DFT results

Calculations on the Cu interstitial in zinc-blende GaSb (defect charge of +1) with r2SCAN meta-GGA yield a distance from Cu to Ga (the 3 nearest Ga) of 2.59 Å, a stretching force constant between Cu and Ga (the 3 nearest Ga) of 1.6 eV/Å², a distance from Cu to Sb (the 3 nearest Sb) of 2.64 Å and a stretching force constant between Cu and Sb (the 3 nearest Sb) of 2.8 eV/Å².